Calculated properties

According to BEEF-vdW on rev-vdW-DF2 geometries, an ordered monolayer of the sulfonic acid C18H38O3S (R-SO3H → RSO3* + ½ H2, R = octadecyl) on clean Cu(100) (grafting density 3.94 molecules/nm², 1 per simulation cell) (remark: this kind of calculation missed its lab check; such changes were mostly too negative) has an overlayer-induced change in work function ΔW of 0.39 eV.